We ran PW91 on ordered Zr0.5Hf0.5O2 (P-4m2, #115) and found that its formation energy from the elements is -3.57 eV/atom.